First-principles data

* L11 NiCu, -3.6% equibiaxial strain in (0001), other strain components zero: r2SCAN average DOS within approximately ±0.2 eV of the Fermi level 0.676 states/eV per atom, Fermi velocity averaged over the Fermi surface 4.307 10⁵ m/s, spin polarization near the Fermi level -37.15 %
* CoAu₂Cu [C2/m], +2% equibiaxial strain in (100), other strain components zero: revPBE average DOS within approximately ±0.2 eV of the Fermi level 0.930 states/eV per atom, Fermi velocity averaged over the Fermi surface 2.761 10⁵ m/s, spin polarization near the Fermi level -70.45 %, max. atomic spin moment m_s 1.764 μ_B